Computed values

At the DFT-PBEsol level, Ge-substituted Pca2₁ Hf$_{0.5}$Zr$_{0.5}$O$_{2}$, 6.25% of cation sites ((111)-oriented film at -1% epitaxial strain, biaxial, one Hf$_{15}$Zr$_{15}$Ge$_{2}$O$_{64}$ special quasirandom structure, uniform switching through the t-phase) (remark: not checked against measurements; the tetragonal structure is distorted) shows a switching barrier of 31.0 meV per formula unit, an energy of the reversed state relative to the start, with the dopants left in place of 3.6 meV per formula unit and a spontaneous polarization (half the charge switched along c) of 48.1 μC/cm². According to HSE06 on r2SCAN+rVV10 geometries, polar HfO$_{2}$ (Pca2_1, No. 29) with 12.5% overall cation-site Al occupancy built up by successively filling adjacent cation layers parallel to the bc plane and 3.12% of the O positions left empty to compensate (Hf$_{28}$Al$_{4}$O$_{62}$ cell relaxed to zero stress, P reversal in 32 f.u., lowest-energy path obtained with no constraints imposed) (remark: not checked against measurements) has a switching barrier of 14.2 meV per formula unit. According to DFT-r2SCAN, wurtzite GaN with 8.33% Lu on the cation sublattice (Ga$_{44}$Lu$_{4}$N$_{48}$ SQS (one configuration), (0001) film strained biaxially by 0%, homogeneous +P to -P or reverse switching through the layered hexagonal structure) (remark: not checked against measurements) has a switching barrier of 507.6 meV per formula unit, an energy of the reversed state relative to the start, with the dopants left in place of 0.1 meV per formula unit and a spontaneous polarization (half the charge switched along c) of 128.2 μC/cm². At the DFT (LDA) level, wurtzite ZnO with Mg on 50% of the cation sites ((0001) film at -3% biaxial strain, one quasi-random Zn24Mg24O48 cell, uniform polarization reversal through the layered hexagonal structure) (remark: not checked against measurements) shows a switching barrier of 368.0 meV per formula unit and an energy of the reversed state relative to the start, with the dopants left in place of -0.1 meV per formula unit. At the DFT (LDA) level, wurtzite GaN with 41.7% Sc on the cation sublattice (Ga$_{28}$Sc$_{20}$N$_{48}$ SQS (one configuration), (0001) film strained biaxially by +2%, homogeneous +P to -P or reverse switching through the layered hexagonal structure) (remark: not checked against measurements) shows a switching barrier of 139.8 meV per formula unit and an energy of the reversed state relative to the start, with the dopants left in place of -1.5 meV per formula unit. At the DFT (LDA) level, wurtzite GaN with Sc on 33.3% of the cation sites, with the dopants confined to every second basal plane (stress-free, Ga32Sc16N48 cell, uniform polarization reversal through the layered hexagonal structure) (remark: not checked against measurements) shows a switching barrier of 197.8 meV per formula unit and an energy of the reversed state relative to the start, with the dopants left in place of 0.2 meV per formula unit. At the DFT-PBEsol level, wurtzite AlN with Zn on 25% of the cation sites and Ta on 12.5% of the cation sites (stress-free, one quasi-random Al30Zn12Ta6N48 cell, uniform polarization reversal through the layered hexagonal structure) (remark: not checked against measurements) shows a switching barrier of 133.5 meV per formula unit, an energy of the reversed state relative to the start, with the dopants left in place of -5.5 meV per formula unit and a spontaneous polarization (half the charge switched along c) of 126.5 μC/cm². According to DFT-PBEsol, polar orthorhombic (Pca2_1) Hf$_{0.5}$Zr$_{0.5}$O$_{2}$, Sn on 6.25% of cation sites, uncompensated O vacancies on 1.56% of O sites (zero stress, one Hf$_{15}$Zr$_{15}$Sn$_{2}$O$_{63}$ SQS supercell, coherent switching, oxygen moving across the cation planes, Pbcm pathway) (remark: not checked against measurements) has a switching barrier of 142.6 meV per formula unit, an energy of the reversed state relative to the start, with the dopants left in place of 1.5 meV per formula unit and a spontaneous polarization (half the charge switched along c) of 67.2 μC/cm². At the DFT-r2SCAN level, yttrium-doped Hf$_{0.5}$Zr$_{0.5}$O$_{2}$ in the polar Pca2_1 phase, Y on 6.25% of cation sites with compensating V_O on 1.56% of O sites ((001)-oriented film at -2% epitaxial strain, biaxial, one Hf$_{15}$Zr$_{15}$Y$_{2}$O$_{63}$ special quasirandom structure, uniform switching through the t-phase) (remark: not checked against measurements) shows a switching barrier of 45.4 meV per formula unit, an energy of the reversed state relative to the start, with the dopants left in place of 18.3 meV per formula unit and a spontaneous polarization (half the charge switched along c) of 52.8 μC/cm². According to DFT (LDA), the polar o-phase of HfO$_{2}$ (Pca2₁) ((111) layer, 0% biaxial strain, lowest polarization-inversion path found with no constraint on the path, 32 formula units) (remark: not checked against measurements) has a switching barrier of 61.1 meV per formula unit. According to r2SCAN+rVV10, wurtzite ZnO with 33.3% Be on the cation sublattice (zero stress, single Zn$_{32}$Be$_{16}$O$_{48}$ SQS, lowest-energy unconstrained switching path found, 48 f.u. reversed) (remark: not checked against measurements) has a switching barrier of 57.7 meV per formula unit. At the DFT-r2SCAN level, Pca2_1 Hf$_{0.5}$Zr$_{0.5}$O$_{2}$:Y with 6.25% Y on the cation sublattice and 1.56% compensating plus 1.56% uncompensated V_O on the O sublattice (zero stress, single Hf$_{15}$Zr$_{15}$Y$_{2}$O$_{62}$ SQS, lowest-energy unconstrained switching path found, 32 f.u. reversed) (remark: not checked against measurements; its saddle is one of uniform reversal; a path that begins at a vacancy wasn't tried) shows a switching barrier of 32.8 meV per formula unit. According to r2SCAN+rVV10, polar orthorhombic (Pca21) ZrO2 with Al on 3.12% of the cation sites, Y on 3.12% of the cation sites and compensating vacancies on 1.56% of the O sites (stress-free, one quasi-random Zr30AlYO63 cell, uniform polarization reversal with oxygen crossing the cation planes, through Pbcm) (remark: not checked against measurements) has a switching barrier of 117.4 meV per formula unit, an energy of the reversed state relative to the start, with the dopants left in place of -0.1 meV per formula unit and a spontaneous polarization (half the charge switched along c) of 70.0 μC/cm². At the DFT-r2SCAN level, magnesium- and tantalum-codoped wurtzite AlN, with 16.7% and 8.33% of cation sites occupied, respectively (Al$_{36}$Mg$_{8}$Ta$_{4}$N$_{48}$ SQS (one configuration), (0001) film strained biaxially by -1%, homogeneous +P to -P or reverse switching through the layered hexagonal structure) (remark: not checked against measurements) shows a switching barrier of 399.7 meV per formula unit, an energy of the reversed state relative to the start, with the dopants left in place of 6.6 meV per formula unit and a spontaneous polarization (half the charge switched along c) of 132.2 μC/cm². At the DFT (LDA) level, wurtzite Al$_{0.67}$Sc$_{0.33}$N with 8.33% Y on the cation sublattice ((0001) film, equibiaxial strain +3%, one SQS realization (Al$_{28}$Sc$_{16}$Y$_{4}$N$_{48}$), lowest unconstrained path found for polarization switching in 48 f.u.) (remark: not checked against measurements) shows a switching barrier of 23.0 meV per formula unit. At the HSE06 on r2SCAN+rVV10 geometries level, Ce-substituted Pca2₁ Hf$_{0.5}$Zr$_{0.5}$O$_{2}$, 6.25% of cation sites ((001)-oriented film at +1% epitaxial strain, biaxial, one Hf$_{15}$Zr$_{15}$Ce$_{2}$O$_{64}$ special quasirandom structure, uniform switching through the Pbcm phase, oxygen ions passing through the cation planes) (remark: not checked against measurements) shows a switching barrier of 186.5 meV per formula unit. According to DFT (LDA), cation-codoped polar orthorhombic HfO$_{2}$ containing Ga (12.5% of cation sites) and Nb (12.5% of cation sites) (σ = 0, one Hf$_{24}$Ga$_{4}$Nb$_{4}$O$_{64}$ SQS supercell, coherent polarization reversal with polar/spacer layer exchange) (remark: not checked against measurements) has a switching barrier of 66.6 meV per formula unit, an energy of the reversed state relative to the start, with the dopants left in place of 12.7 meV per formula unit and a spontaneous polarization (half the charge switched along c) of 49.3 μC/cm². At the HSE06 on r2SCAN+rVV10 geometries level, the polar o-phase of Hf$_{0.5}$Zr$_{0.5}$O$_{2}$ (space group Pca2_1) doped with V at 12.5% of cation sites and charge-balanced by vacancies on 3.12% of cation sites (σ = 0, one Zr$_{14}$Hf$_{13}$V$_{4}$O$_{64}$ SQS supercell, coherent polarization reversal with polar/spacer layer exchange) (remark: not checked against measurements) shows a switching barrier of 40.1 meV per formula unit. According to r2SCAN+rVV10, Ge-substituted Pca2₁ ZrO$_{2}$, 6.25% of cation sites ((111)-oriented film at -2% epitaxial strain, biaxial, one Zr$_{30}$Ge$_{2}$O$_{64}$ special quasirandom structure, uniform switching through the Pbcm phase, oxygen ions passing through the cation planes) (remark: not checked against measurements) has a switching barrier of 115.3 meV per formula unit, an energy of the reversed state relative to the start, with the dopants left in place of -11.6 meV per formula unit, a spontaneous polarization (half the charge switched along c) of 74.7 μC/cm² and a spontaneous polarization (normal to the film) of 44.8 μC/cm². According to HSE06 on r2SCAN+rVV10 geometries, magnesium- and titanium-codoped wurtzite AlN, with 16.7% and 16.7% of cation sites occupied, respectively (zero stress, single Al$_{32}$Mg$_{8}$Ti$_{8}$N$_{48}$ SQS, lowest-energy unconstrained switching path found, 48 f.u. reversed) (remark: not checked against measurements) has a switching barrier of 63.8 meV per formula unit. According to HSE06 on r2SCAN+rVV10 geometries, lead-doped Hf$_{0.5}$Zr$_{0.5}$O$_{2}$ in the polar Pca2_1 phase, Pb on 6.25% of cation sites with compensating V_O on 3.12% of O sites (zero stress, one Hf$_{15}$Zr$_{15}$Pb$_{2}$O$_{62}$ SQS supercell, coherent switching, oxygen moving across the cation planes, Pbcm pathway) (remark: not checked against measurements) has a switching barrier of 157.8 meV per formula unit. At the r2SCAN+rVV10 level, wurtzite GaN with 33.3% In on the cation sublattice (zero stress, single Ga$_{32}$In$_{16}$N$_{48}$ SQS, lowest-energy unconstrained switching path found, 48 f.u. reversed) (remark: not checked against measurements) shows a switching barrier of 112.9 meV per formula unit. According to HSE06 on r2SCAN+rVV10 geometries, wurtzite GaN doped with Be on 6.25% of cation sites and charge-compensated by vacancies on 2.08% of the N sites (σ = 0, Ga$_{45}$Be$_{3}$N$_{47}$ SQS (one configuration), homogeneous P reversal, wurtzite → h-BN-like → inverted wurtzite) (remark: not checked against measurements) has a switching barrier of 450.3 meV per formula unit. At the r2SCAN+rVV10 level, wurtzite GaN with Y on 33.3% of the cation sites ((0001) film at -3% biaxial strain, one quasi-random Ga32Y16N48 cell, lowest unconstrained path found for polarization reversal in 48 formula units) (remark: not checked against measurements) shows a switching barrier of 51.3 meV per formula unit. According to DFT (LDA), wurtzite ZnO with 66.7% Mg on the cation sublattice ((0001) film, equibiaxial strain -2%, one SQS realization (Mg$_{32}$Zn$_{16}$O$_{48}$), lowest unconstrained path found for polarization switching in 48 f.u.) (remark: not checked against measurements) has a switching barrier of 67.9 meV per formula unit. According to DFT (LDA), polar orthorhombic (Pca21) Hf0.5Zr0.5O2 with Al on 6.25% of the cation sites and compensating vacancies on 1.56% of the O sites ((111) film at -1% biaxial strain, one quasi-random Hf15Zr15Al2O63 cell, uniform polarization reversal with oxygen crossing the cation planes, through Pbcm) (remark: not checked against measurements) has a switching barrier of 130.0 meV per formula unit, an energy of the reversed state relative to the start, with the dopants left in place of 9.4 meV per formula unit and a spontaneous polarization (half the charge switched along c) of 71.2 μC/cm². At the r2SCAN+rVV10 level, Ce-substituted Pca2₁ HfO$_{2}$, 37.5% of cation sites (zero stress, single Hf$_{20}$Ce$_{12}$O$_{64}$ SQS, lowest-energy unconstrained switching path found, 32 f.u. reversed) (remark: not checked against measurements; the polar phase is strongly distorted) shows a switching barrier of 0.3 meV per formula unit. At the DFT-PBEsol level, Ti-substituted Pca2₁ ZrO$_{2}$, 3.12% of cation sites (zero pressure, single Zr$_{31}$TiO$_{64}$ SQS realization, uniform (no nucleation or domain walls) switching through the tetragonal phase) (remark: not checked against measurements) shows a switching barrier of 37.5 meV per formula unit, an energy of the reversed state relative to the start, with the dopants left in place of 0.0 meV per formula unit and a spontaneous polarization (half the charge switched along c) of 54.1 μC/cm². At the DFT-r2SCAN level, w-GaN with 18.8% Si and 6.25% compensating vacancies on the cation sublattice (σ = 0, Ga$_{36}$Si$_{9}$N$_{48}$ SQS (one configuration), homogeneous P reversal, wurtzite → h-BN-like → inverted wurtzite) (remark: not checked against measurements) shows a switching barrier of 428.4 meV per formula unit, an energy of the reversed state relative to the start, with the dopants left in place of 9.8 meV per formula unit and a spontaneous polarization (half the charge switched along c) of 138.5 μC/cm². According to DFT (LDA), scandium-doped ZrO$_{2}$ in the polar Pca2_1 phase, Sc on 6.25% of cation sites with compensating V_O on 1.56% of O sites ((001) film, equibiaxial strain +2%, one SQS realization (Zr$_{30}$Sc$_{2}$O$_{63}$), lowest unconstrained path found for polarization switching in 32 f.u.) (remark: not checked against measurements; the path passes a structure below both polar states) has a switching barrier of 20.0 meV per formula unit. At the DFT-PBEsol level, ferroelectric orthorhombic (Pca2_1) Hf$_{0.25}$Zr$_{0.75}$O$_{2}$ with 4.69% uncompensated oxygen vacancies (per O site) (zero pressure, single Zr$_{24}$Hf$_{8}$O$_{61}$ SQS realization, uniform (no nucleation or domain walls) switching through the tetragonal phase) (remark: not checked against measurements) shows a switching barrier of 52.0 meV per formula unit, an energy of the reversed state relative to the start, with the dopants left in place of 0.3 meV per formula unit and a spontaneous polarization (half the charge switched along c) of 57.7 μC/cm². According to r2SCAN+rVV10, La,Y-codoped polar orthorhombic (Pca2_1) HfO$_{2}$ with La on 6.25% and Y on 6.25% of the cation sites and compensating vacancies on 3.12% of the O sites (zero stress, single Hf$_{28}$La$_{2}$Y$_{2}$O$_{62}$ SQS, lowest-energy unconstrained switching path found, 32 f.u. reversed) (remark: not checked against measurements) has a switching barrier of 8.6 meV per formula unit.